PBEsol predicts that rhombohedral Li2NbBiO6 [R3, #146] (ε_[1-100] = -0.8%, uniaxial) has an energy relative to the unstrained cell of 0.305 meV/atom and a uniaxial stress, positive in tension of -0.832 GPa.
PET-OMat-S (machine-learned potential) predicts that hexagonal ScTiInC [P-6m2, #187] (applied [0001]–[11-20] shear of +3.6%) has an energy relative to the unstrained cell of 3.531 meV/atom and a shear stress of 1.848 GPa.
SevenNet-0 (machine-learned potential) gives InAlO3 [R32] (-1.5% uniaxial strain along [1-100]) an energy relative to the unstrained cell of 1.695 meV/atom and a uniaxial stress, positive in tension of -3.311 GPa.
rigid-ion Morse (force field) predicts that tetragonal Ti2ZrSnO8 [I-4, #82] (ε_[001] = +2.4%, uniaxial) has an energy relative to the unstrained cell of 3.252 meV/atom and a uniaxial stress, positive in tension of 3.719 GPa.
EAM (force field) gives tetragonal Fe2Co3Cu3 [P4mm, #99] (biaxially strained by +3.6% in the (001) plane, cell otherwise fixed) an energy relative to the unstrained cell of 24.01 meV/atom and a mean in-plane stress, positive in tension of 8.448 GPa.
PBE+D3(BJ) gives monoclinic BiSb3Se4Te2 [Pm, #6] ((001)-plane biaxial strain: +1.5%) an energy relative to the unstrained cell of 2.863 meV/atom and a mean in-plane stress, positive in tension of 1.119 GPa.
PET-OMAD-S (machine-learned potential) gives rhombohedral lithium indium oxide [R-3m, #166] (+1.5% uniaxial deformation along [0001], cell otherwise fixed) an energy relative to the unstrained cell of 1.011 meV/atom and a uniaxial stress, positive in tension of 1.985 GPa.
PET-OMat-S+D3(BJ) (machine-learned potential) gives alpha-GaPO4 [P3121] (+1.2% biaxial strain in the (0001) plane) an energy relative to the unstrained cell of 0.823 meV/atom and a mean in-plane stress, positive in tension of 0.828 GPa.
MACE-MPA-0 (machine-learned potential) gives rhombohedral InGaNSb [R3m, #160] ((0001)-plane biaxial strain: +0.8%) an energy relative to the unstrained cell of 0.798 meV/atom and a mean in-plane stress, positive in tension of 0.724 GPa.
GFN1-xTB (tight binding) predicts that hexagonal boron nitride [P-6m2, #187] (ε_[11-20] = -1.5%, uniaxial) has an energy relative to the unstrained cell of 5.128 meV/atom and a uniaxial stress, positive in tension of -11.92 GPa.
PET-OMat-S (machine-learned potential) predicts that orthorhombic BST50 [Amm2, #38] ((001)-plane biaxial strain: +4.5%) has an energy relative to the unstrained cell of 45.08 meV/atom and a mean in-plane stress, positive in tension of 11.21 GPa.
r2SCAN predicts that CaF2-type cobalt disilicide (biaxially strained by -1.5% in the (111) plane, cell otherwise fixed) (remark: doubtful) has an energy relative to the unstrained cell of 8.606 meV/atom.
PBE gives orthorhombic Zr2TiSiO8 [Cmmm, #65] (ε_[100] = -2%, uniaxial) an energy relative to the unstrained cell of 4.874 meV/atom and a uniaxial stress, positive in tension of -7.036 GPa.
PET-MAD-S 1.6 (machine-learned potential) gives Ni3Cu3Sn2 [Pm] (+2% uniaxial strain along [100], other dimensions held) an energy relative to the unstrained cell of 2.681 meV/atom and a uniaxial stress, positive in tension of 3.193 GPa.
MACE-MPA-0 (machine-learned potential) gives hexagonal Ti4AlC2As [P-6m2, #187] (ε_[1-100] = +2%, uniaxial) an energy relative to the unstrained cell of 3.534 meV/atom and a uniaxial stress, positive in tension of 4.179 GPa.
PBEsol predicts that tetragonal BiCuSeO [P4/nmm, #129] ((110)-plane biaxial strain: -3%) has an energy relative to the unstrained cell of 14.80 meV/atom and a mean in-plane stress, positive in tension of -4.727 GPa.
PET-OMat-S (machine-learned potential) predicts that rhombohedral ordered Al0.5In0.5N [R-3m, #166] (ε_[0001] = +2.25%, uniaxial) has an energy relative to the unstrained cell of 6.931 meV/atom and a uniaxial stress, positive in tension of 9.439 GPa.
SevenNet-l3i5 (machine-learned potential) predicts that tetragonal ordered Ta0.5Nb0.5C [P4/mmm, #123] ((110)-plane biaxial strain: +1.5%) has an energy relative to the unstrained cell of 11.12 meV/atom and a mean in-plane stress, positive in tension of 10.20 GPa.
r2SCAN gives orthorhombic ordered Si1.5Ge0.5C [Imm2, #44] ((001)-plane biaxial strain: -3%) (remark: doubtful) an energy relative to the unstrained cell of 22.30 meV/atom.
EAM (force field) gives orthorhombic FeCoNi2 [Pmma, #51] ((001)-plane biaxial strain: +0.8%) an energy relative to the unstrained cell of 1.340 meV/atom and a mean in-plane stress, positive in tension of 2.389 GPa.
Stillinger-Weber (force field) predicts that 10H-zinc sulfide [P63mc, #186] ((10-10)-plane biaxial strain: +3%) has an energy relative to the unstrained cell of 10.11 meV/atom and a mean in-plane stress, positive in tension of 2.814 GPa.
PET-OMat-S (machine-learned potential) predicts that tetragonal potassium iron(II) fluoride [P4/mmm, #123] (applied [001]–[110] shear of +4.5%) has an energy relative to the unstrained cell of 2.111 meV/atom and a shear stress of 1.027 GPa.
PET-MAD-S 1.6 (machine-learned potential) predicts that novgorodovaite (CaCH2O3Cl) ((001)-plane biaxial strain: +2%) has an energy relative to the unstrained cell of 3.753 meV/atom and a mean in-plane stress, positive in tension of 2.482 GPa.
MACE-MPA-0 (machine-learned potential) gives Na2HCl [R-3m] (-2.4% biaxial strain in the (0001) plane, other dimensions held) an energy relative to the unstrained cell of 4.980 meV/atom and a mean in-plane stress, positive in tension of -1.921 GPa.